{"compound": "GeY2Sb2Te7", "space_group": "P3m1", "system": "(0001) plane strained biaxially by +3%, remaining dimensions unchanged", "method": "rev-vdW-DF2", "strain energy [meV atom⁻¹]": 14.62, "mean biaxial stress (tension positive) [GPa]": 2.294}
{"compound": "TaWN2", "space_group": "P3m1", "system": "(11-20) plane strained biaxially by +3%, remaining dimensions unchanged", "method": "PET-OMat-S (machine-learned potential)", "strain energy [meV atom⁻¹]": 41.86, "mean biaxial stress (tension positive) [GPa]": 16.97}
{"compound": "RbKCl2", "space_group": "P4/mmm", "system": "-2.4% [001] uniaxial strain, lateral dimensions fixed", "method": "PBE", "strain energy [meV atom⁻¹]": 2.725, "stress along the uniaxial loading direction (positive for tension) [GPa]": -1.102}
{"compound": "HfO2", "space_group": "P4_2/nmc", "system": "(001) plane strained biaxially by +4.5%, remaining dimensions unchanged", "method": "rev-vdW-DF2", "strain energy [meV atom⁻¹]": 79.47, "mean biaxial stress (tension positive) [GPa]": 23.70}
{"compound": "MnSiN2", "space_group": "Pna2_1", "system": "under biaxial strain of +0.5% in the (010) plane", "method": "PET-OMat-S (machine-learned potential)", "strain energy [meV atom⁻¹]": 0.507, "mean biaxial stress (tension positive) [GPa]": 1.480}
{"compound": "MgZnO2", "space_group": "P3m1", "system": "(0001) plane strained biaxially by +3%, remaining dimensions unchanged", "method": "PBE+D3(BJ)", "strain energy [meV atom⁻¹]": 19.11, "mean biaxial stress (tension positive) [GPa]": 8.050}
{"compound": "wurtzite InP", "system": "+2.25% [11-20]/[1-100] shear strain", "method": "PET-OMat-S (machine-learned potential)", "strain energy [meV atom⁻¹]": 1.243, "τ_shear [GPa]": 0.682}
{"compound": "HfPtS4", "space_group": "P2/m", "system": "(100) plane strained biaxially by +2%, remaining dimensions unchanged", "method": "PET-OMAD-S+D3(BJ) (machine-learned potential)", "strain energy [meV atom⁻¹]": 7.486, "mean biaxial stress (tension positive) [GPa]": 3.093}
{"compound": "ZnHgI4", "space_group": "P-4m2", "system": "-2.4% uniaxial strain along [100]", "method": "LDA", "strain energy [meV atom⁻¹]": 2.285, "stress along the uniaxial loading direction (positive for tension) [GPa]": -0.876}
{"compound": "breithauptite (NiSb)", "space_group": "P63/mmc", "system": "+2% biaxial strain in the (0001) plane", "method": "PET-MAD-S 1.6 (machine-learned potential)", "strain energy [meV atom⁻¹]": 7.165, "mean biaxial stress (tension positive) [GPa]": 3.404}
{"compound": "RbAuSe", "space_group": "Cmcm", "system": "under biaxial strain of +0.8% in the (100) plane", "method": "PET-OMat-S (machine-learned potential)", "remark": "doubtful: it relaxed to a cell whose proportions differ from the given one's by over 8%", "strain energy [meV atom⁻¹]": 0.384, "mean biaxial stress (tension positive) [GPa]": 0.204}
{"compound": "Ga3AlP4", "space_group": "R3m", "system": "+6.75% [1-100]/[11-20] shear strain", "method": "PET-OMat-S (machine-learned potential)", "strain energy [meV atom⁻¹]": 15.42, "τ_shear [GPa]": 3.538}